Computed values

PtZn3 in #139 by PBEsol with spin–orbit coupling → unscreened plasma frequency 6.3 eV, Fermi velocity v_F (rms) 0.96 ×10⁶ m/s, logarithmic average phonon frequency ω_log 11 meV, Allen–Dynes root-mean-square phonon frequency ω_2 13 meV, λ⟨(ħω)²⟩ 63 meV², λ-weighted median phonon energy 10 meV
Mg3RhAu2In3 in #189 by PBEsol with spin–orbit coupling → unscreened plasma frequency 4.9 eV, Fermi velocity v_F (rms) 0.71 ×10⁶ m/s, logarithmic average phonon frequency ω_log 8.8 meV, Allen–Dynes root-mean-square phonon frequency ω_2 14 meV, λ⟨(ħω)²⟩ 72 meV², λ-weighted median phonon energy 8.2 meV
NbNiAs2 in #62 by r²SCAN → unscreened plasma frequency 2.7 eV, Fermi velocity v_F (rms) 0.35 ×10⁶ m/s, spin-summed density of states at the Fermi energy 0.36 per eV per atom, electron-phonon coupling strength 0.30, λ_tr 0.31, phonon energy at which the cumulative transport electron-phonon coupling reaches half its total 19 meV
hexagonal Ni3Sn by r²SCAN → ħω_p,a 3.4 eV, c-axis plasma frequency 5.2 eV
Y3PdAl3Si2 in #189 by r²SCAN → unscreened plasma frequency 3.1 eV, Fermi velocity v_F (rms) 0.45 ×10⁶ m/s, spin-summed density of states at the Fermi energy 0.36 per eV per atom, electron-phonon coupling strength 0.46, λ_tr 0.43, phonon energy at which the cumulative transport electron-phonon coupling reaches half its total 20 meV
HfTa2C3 in Immm by PBEsol with spin–orbit coupling → ħω_p,a 6.8 eV, plasma energy ħω_p in the b direction 7.1 eV, c-axis plasma frequency 6.2 eV
Nb7Ru6B8 in #175 by r²SCAN → unscreened plasma frequency 2.6 eV, Fermi velocity v_F (rms) 0.26 ×10⁶ m/s, spin-summed density of states at the Fermi energy 0.42 per eV per atom, electron-phonon coupling strength 0.51, λ_tr 0.51, phonon energy at which the cumulative transport electron-phonon coupling reaches half its total 25 meV
Pr3Cu4Sn4 in #71 by r²SCAN → unscreened plasma frequency 3.0 eV, Fermi velocity v_F (rms) 0.60 ×10⁶ m/s, logarithmic average phonon frequency ω_log 12 meV, Allen–Dynes root-mean-square phonon frequency ω_2 14 meV, λ⟨(ħω)²⟩ 34 meV², λ-weighted median phonon energy 12 meV
BaCa2Ag2Sn2 in #166 by PBEsol with spin–orbit coupling → unscreened plasma frequency 1.6 eV, Fermi velocity v_F (rms) 0.39 ×10⁶ m/s, spin-summed density of states at the Fermi energy 0.19 per eV per atom, electron-phonon coupling strength 0.13, λ_tr 0.13, phonon energy at which the cumulative transport electron-phonon coupling reaches half its total 9.5 meV
Zr2CS MAX phase in P63/mmc by r²SCAN → ħω_p,a 3.6 eV, c-axis plasma frequency 2.4 eV
Sc2Fe3Si in #194 by PBEsol → plasma energy of the carriers of each spin 1.4 eV, N(E_F) per spin 0.24 per eV per atom, electron–phonon coupling constant λ for each spin channel 0.24, electron–phonon transport coupling constant λ_tr for carriers of either spin 0.23
Sr2NiCuSb2 in #187 by r²SCAN → unscreened plasma frequency 3.1 eV, Fermi velocity v_F (rms) 0.47 ×10⁶ m/s, spin-summed density of states at the Fermi energy 0.43 per eV per atom, electron-phonon coupling strength 0.20, λ_tr 0.21, phonon energy at which the cumulative transport electron-phonon coupling reaches half its total 13 meV